Calculated properties

Formula, Space group, Theory, Onset of the high-absorption region (α ≥ 10/μm) [eV], Reflectance at 589 nm [%], Optical constant n at 589 nm, Optical extinction coefficient at a wavelength of 589 nm, Optical constant n at 193 nm, Optical extinction coefficient at a wavelength of 193 nm
ordered ZnS₀.₂₅Te₀.₇₅, Cm, evGW@r2SCAN, 3.757, 23.27, 2.864, 0.027, 2.629, 3.007
CuC₄N₆, P4₂/mnm, rev-vdW-DF2, 4.369, 9.344, 1.874, 0.092, 1.198, 1.502